DFT results

Compound & Symmetry & Case & Theory & Remark & Result \\
\hline
scission of surface-bound CH$_3$CH(CH)NC(CH$_3$)NCH(CH$_3$)CH$_3$ into surface-bound CH$_3$CH(CH$_3$)NC(CH$_3$)N and CH$_3$CHCH on the Al/Co termination of CoAl(110) & - & - & rev-vdW-DF2 & this method missed its lab check; the program warned about an electronic state & transition-state energy relative to the adsorbed reactant 0.83 eV \\
copper & #225 & substitutional Mn on the Cu site at the (111) intrinsic stacking fault & r²SCAN & - & net atomic charge of Mn from Bader analysis, site nearest the fault plane 0.70 e; d$_{NN}$(Mn), site closest to fault plane 2.556 Å; Q$_{Bader}$(Mn), far from the fault 0.70 e; nearest-neighbor distance of Mn far from the fault 2.554 Å; defect relaxation volume away from the fault, in the bulk-like region 3.5 Å^3 \\
hafnium(IV) oxide & - & lattice O atom given an initial recoil energy, monoclinic baddeleyite structure, axes a < b < c, β = 99°, bonded to 3 Hf, 192-atom cell at 0 K, kicked about 3° off the line of one of its bonds, towards that neighbour, 3° from pointing at a bonded neighbour, 68° from the c axis, on a line that passes 0.1 Å from the Hf atom 2.0 Å ahead & r2SCAN molecular dynamics & this method missed its lab check in oxides; the pseudopotentials are a few % off in the closest collision; from the kinematics of one head-on collision with a free atom & lowest H ion impact energy that can deliver the threshold recoil for any residual damage 153 eV; lowest He ion impact energy that can deliver the threshold recoil for any residual damage 53.4 eV; lowest B ion impact energy that can deliver the threshold recoil for any residual damage 35.5 eV; lowest F ion impact energy that can deliver the threshold recoil for any residual damage 34.5 eV; lowest Ar ion impact energy that can deliver the threshold recoil for any residual damage 41.9 eV; lowest As ion impact energy that can deliver the threshold recoil for any residual damage 59.0 eV \\
amorphous Ga-Zn oxide (Ga:Zn = 1:5) & - & Zn atom (bonded to 5 O; 3.87 Å from the defect) at an O vacancy holding two H (charge 0; as two H on metals; the missing O was bonded to 4 Zn; nearest metals Zn at 1.7 Å, Zn at 1.8 Å, Zn at 2.8 Å, Zn at 2.9 Å and Zn at 3.7 Å) & LAK on r2SCAN geometries & such values missed their lab check; a learned potential made the glass; the sign means little, as η is near 1 & nuclear quadrupole coupling constant C_Q of ⁶⁷Zn -17.2 MHz \\
bare Si0.5Ge0.5(100), with buckled dimers (p(2×2)) versus amorphous SiO2 with 4.1 OH per nm² & - & initial uptake of Si2H6 with no inhibitor, 10 Pa precursor partial pressure & transition-state theory on HSE06-D3(BJ)//r2SCAN+rVV10 (no better than guessing on published processes) & r2SCAN+rVV10 missed its lab check on sticking probabilities; first steps on ideal surfaces, not a film's selectivity; one patch of a glass that a learned potential made; the limits are for a further step that takes 1 s or no time; the slab has a lower form; this approach missed its lab check on selectivity & log10[r$_{uptake}$(bare SiGe)/r$_{uptake}$(SiO$_2$)] at 400 °C (lower bound) 9.6; log10[r$_{uptake}$(bare SiGe)/r$_{uptake}$(SiO$_2$)] at 500 °C (lower bound) 6.9; log10[r$_{uptake}$(bare SiGe)/r$_{uptake}$(SiO$_2$)] at 600 °C (lower bound) 5.4; upper bound on the base-10 logarithm of the ratio of the uptake rate on adsorbate-free SiGe to that on SiO$_2$ at 400 °C 10.7; upper bound on the base-10 logarithm of the ratio of the uptake rate on adsorbate-free SiGe to that on SiO$_2$ at 500 °C 9.3; upper bound on the base-10 logarithm of the ratio of the uptake rate on adsorbate-free SiGe to that on SiO$_2$ at 600 °C 8.3 \\
ZrO$_2$($\bar{1}$11) (monoclinic, hydroxylated, bridging OH at 4.5 nm⁻²) & - & O atom (in ClMoO2; bonded to Mo, and to Zr of the surface; one of 2 alike) of the adsorbed product of the step O-H* + MoO2Cl2 → O-MoO2Cl* + HCl, adsorbate coverage of 0.75 per nm² & r2SCAN on r2SCAN+rVV10 geometries & the product may have lower forms & ground-state partial charge on O from Bader analysis -0.97 e; net Bader charge of the core-ionized oxygen atom, core-hole charge included -0.64 e; ΔN$_{Bader}$ of the adsorbate (core-hole state minus ground state, overestimates charge transfer) 0.37; range of initial-state O 1s core-level shifts among like atoms (max − min) 0.19 eV \\
Mg + Ru system (two neutral atoms in free space) & - & lowest state found, head-on (180° c.m. scattering), c.m. energies & scalar-relativistic LDA & not checked against measurements & minimum interatomic separation R$_{min}$ in a collision at 1000 eV 0.503 Å; minimum interatomic separation R$_{min}$ in a collision at 3000 eV 0.3341 Å \\
bond scission of adsorbed SiClCH3 that gives CH3* and SiCl* on the Si-terminated (111) surface of CoSi2 & - & - & harmonic transition-state theory on rev-vdW-DF2 & this method missed its lab check on barriers & lg(k$_{fwd}$/s⁻¹) at 200 °C -1.4; lg(k$_{fwd}$/s⁻¹) at 300 °C 1.0; lg(k$_{fwd}$/s⁻¹) at 400 °C 2.8; log10 of the reverse rate constant in s⁻¹ at 300 °C, per site at unit coverages 2.5 \\
gas-phase dissociation RuCp(CO)2⁻ → Ru(CO)2⁻ + Cp & - & - & ωB97M-V//ωB97X-D3(BJ) & not checked against measurements & ΔE$_{diss}$(0 K) 4.71 eV \\
amorphous indium gallium zinc oxide with an atomic ratio of In:Ga:Zn = 1:1:2 & - & Zn atom (bonded to 5 O at 2.05 to 2.31 Å), quenched, defect-free, sample ID 5 & LAK on r2SCAN geometries & such values missed their lab check; a learned potential made the glass & nuclear quadrupole coupling constant C_Q of ⁶⁷Zn -14.7 MHz \\
pseudomorphic Fe on TiN(111), with a full layer of O in the places of the next N & - & - & r2SCAN+rVV10 & - & ε$_2$ (ε$_1$ ≥ ε$_2$, tensile positive), principal misfit strain vs its own bcc (110) 4.6 %; upper principal value of the misfit strain tensor, reference own bcc (110) (tension positive) 28.1 %; ε$_{xx}$ = ε$_{yy}$ relative to fcc (111) at equal atomic volume (positive = tension) 17.4 % \\
Ru segregant at the Ti-terminated Ir(111)/TiN(111) coincidence interface & - & substitution at the most open Ir site, coverage one solute per 1.02 nm², 16 and 13 surface cells matched, relative rotation 13.9°, TiN strained 0.8% and 0.8% & r²SCAN & not checked against measurements; an idealized interface, with no sites tried inside the TiN & E$_{seg}$ vs. substitutional solute in bulk Ir (E$_{seg}$ < 0: segregation favored) 0.43 eV \\
Al(2,4-pentanedionato)(CH$_3$) adsorbed on the (111) face of Mo & - & acac: acetylacetonate & RPBE//rev-vdW-DF2 & the same calculation in rev-vdW-DF2 missed its lab check & formation energy relative to Al(s), CH$_4$(g), H$_2$O(g) and H$_2$(g) 3.86 eV \\
cerium-doped HfO$_2$ in the polar Pca2_1 phase, Ce on 12.5% of cation sites & - & ε$_{biax}$ = 0%, (111) film, one Hf$_{28}$Ce$_4$O$_{64}$ SQS, monodomain, axes: 1 long, 3 along P (P = 0 in fluorite) & PBEsol & not checked against measurements & piezoelectric modulus d$_{33}$,f of a laterally clamped film along the surface normal -2.03 pm/V \\
hydrogen-terminated (001) surface of InP with 2×2 periodicity & - & reaction As4(g) → As4* (adsorption of a growth species), one H on each dimer, 1.39 nm² cell & HSE06-D3(BJ)//r2SCAN+rVV10 & not checked against measurements & adsorption energy (negative if bound) -0.99 eV \\
Nb2CAs MAX phase & P63/mmc & r2SCAN structure & HSE06 & - & average Fermi velocity 7.76 ×10⁵ m/s \\
near-interface Si dangling-bond defect backed by one N and two C at nitrided SiO$_2$ on 4H-SiC(11$\bar{2}$0) & - & 0.7 Å into the 4H-SiC from interface 2, Fermi level at the VBM of 4H-SiC, against H2 molecules & r²SCAN & one site in one model; not checked against measurements & E^f (q = +1), H-passivated site as reference 0.67 eV; E^f (q = 0), H-passivated site as reference 1.60 eV; E^f (q = -1), H-passivated site as reference 3.98 eV \\
gaseous CClBr3 & - & name: tribromochloromethane & CCSD(T)//ωB97X-D3(BJ) & not checked against measurements & E(neutral) − E(anion) with both at the neutral equilibrium geometry 0.51 eV; EA (adiabatic) 1.46 eV \\
gas-phase reaction Al(CH2CHCH2)I2 → Al(CH2CHCH)I + HI & - & - & transition-state theory on r2SCAN-D4//PBE0-D3(BJ) with Lindemann falloff & the same calculation in ωB97M-V missed its lab check on main-group rates; the saddle lies below the separated products & log10 k(T, p) in s⁻¹ for T = 300 °C, p = 100 Pa, bath gas N$_2$ -6.5 \\
N$_2$/porous graphene (one molecule, free-standing sheet, one C6 ring removed, 6 rim atoms with one H each) & - & - & transition-state theory on RPBE-D3(0) on r2SCAN+rVV10 geometries & not checked against measurements; rough, by a factor of ten or more; no tunnelling & log10 of the permeation rate per pore in s⁻¹ from the gas at 1 bar and 25 °C -24.5; log10 of the permeation rate per pore in s⁻¹ from the gas at 1 bar and 400 °C -7.9 \\
H$_3$PO$_4$-mediated Si–N bond scission in the SiCN model cluster Si(CH$_3$)(OH)$_2$-NHSiH$_3$ in water & - & associative pathway, 3 additional explicit waters, etchant concentration 1 mol/L & ωB97M-V/SMD//B3LYP-D4 & this method missed its lab check; ωB97M-V's Si-N barriers are far below those from measured etch rates & gas-phase electronic energy component of the Gibbs free energy of activation at 25 °C -74.4 kJ/mol; implicit solvation term in ΔG‡ (25 °C) 40.1 kJ/mol; ΔZPE‡ at 25 °C 16.5 kJ/mol; thermal enthalpy correction to ΔG‡ (excluding ZPE) at 25 °C -4.5 kJ/mol; ΔG‡ − ΔH‡ at 25 °C (entropic term, −TΔS‡) 65.9 kJ/mol \\
antiperovskite Sc$_3$TlC & - & r²SCAN geometry & r2SCAN + spin-orbit coupling & its Fermi surface is small, so slight doping could change this greatly & average Fermi velocity 1.78 ×10⁵ m/s \\
fivefold site of ScF$_3$(100) & - & reaction Sc* + 3 F* + 2 HBr(g) → Sc vacancy + ScFBr2(g) + 2 HF(g) at a top Sc atom (originally bonded to 5 F), cell area 1.62 nm² & rev-vdW-DF2//r2SCAN+rVV10 & r2SCAN+rVV10 missed its lab check on which materials etch; the vacancy's form may be peculiar to r2SCAN+rVV10 & net reaction energy per atom removed 5.34 eV \\
organosilicate glass (SiCOH) with CH3/Si = 1 (Si$_{22}$C$_{22}$O$_{33}$H$_{66}$ model) & - & reaction Si-O + HBr → Si-Br + H-O of one molecule with one Si-O bond, precursor complex at one typical site, r(Si–O) = 1.63 Å, first shell of attacked Si: 3 O + 1 C, of leaving O: 2 Si, θ(Si–O–Si) = 130° & r2SCAN+rVV10 & the glass is a bond-switching model & d(Si–O) between the attacked and leaving atoms 1.65 Å; distance between the attacked Si and the Br of the molecule 4.35 Å; distance between the Br of the molecule and the transferred H 1.45 Å; O(leaving)–H(transferred) distance 1.79 Å \\
beta-Si3N4 & P63/m & B on Si's site next to P on Si's site, charge 0, atom: B with 4 N at 1.56 to 1.77 Å, part of the defect & HSE06 ΔSCF on r2SCAN geometries & such values missed their lab check, which had only other elements & B 1s core-level binding energy shift relative to substitutional B on the Si site in charge state -1 0.80 eV \\
one Cl atom replacing one O atom in amorphous Ga-Zn oxide (Ga:Zn atomic ratio 2:1) & - & O site, originally CN = 3 with r(O–Ga) = 1.84, 1.86, 1.87 Å & HISS & a learned potential made the glass; not checked against measurements; one site in one model & reaction energy ΔE for V_O (charge 0) + ½Cl$_2$ → filled site (charge +1) with E$_F$ at the conduction band minimum (negative if favourable) -0.50 eV; reaction energy ΔE for V_O (charge +2) + ½Cl$_2$ → filled site (charge +1) with E$_F$ at the conduction band minimum (negative if favourable) -2.94 eV \\
gaseous TeMe(SiH3)⁻ & - & doublet, in loosely held pieces, anion of: methyl(silyl)tellurium & ωB97X-D3(BJ) & - & Te partial atomic charge (Hirshfeld) -0.61 e; Hirshfeld spin population ρ$_{spin}$(Te) 0.09 \\
the aqueous oxidation of the Si-H bond of Si(SiH3)(CH3)(OH)-H (a cluster model of silicon with carbon) by HO2⁻ & - & 3 further explicit waters, etchant at 1 mol/L, multistep oxidation & r2SCAN-D4/SMD//B3LYP-D4 & this method missed its lab check; the change with temperature is unreliable & per-bond log10 TST rate (rate in s⁻¹) for 1 M etchant at T = 80 °C 7.3 \\
gas-phase electron-impact dissociative ionization e + SnOI → SnI⁺ + O + 2e & - & - & PBE0-D3(BJ)//ωB97X-D3(BJ) & not checked against measurements & reaction threshold energy from thermochemistry at 0 K 10.34 eV \\
an interstitial N2 molecule in amorphous In-Ga-Zn oxide (In:Ga:Zn = 3:1:2) & - & charge 0, as an N2 molecule, with N bonded to Zn at 2.27 Å, and N bonded to no metal & r²SCAN & a learned potential made the glass & N–N bond distance 1.095 Å; highest defect-mode frequency in the harmonic, fixed-host approximation 2374 cm⁻¹; average Bader effective charge of the N in question -0.05 e \\
gas-phase reaction TiBr(OMe)3 → Ti(OMe)3 + Br & - & - & a collision-limit estimate on ωB97M(2)//PBE0-D3(BJ) & not checked against measurements & log10 of an upper bound on the high-pressure rate constant in s⁻¹ at 200 °C -20.9; log10 of an upper bound on the high-pressure rate constant in s⁻¹ at 300 °C -13.9; log10 of an upper bound on the high-pressure rate constant in s⁻¹ at 400 °C -9.1 \\
Σ5 (310) symmetric tilt grain boundary about the [001] axis in L12 Al$_3$Sc, with S substituting for Al & - & segregant areal density 1.89 nm^-2 & r2SCAN + Landauer transport & this method missed its lab check on pure metals' clean boundaries; may not be converged & added area-specific resistance vs. the undoped boundary 0.48 fΩ m²; specific resistance (resistance × area) 2.27 fΩ m²; electron reflection coefficient R (mean) 56.8 %; Landauer G/A 0.2498 ×10¹⁵ S/m² \\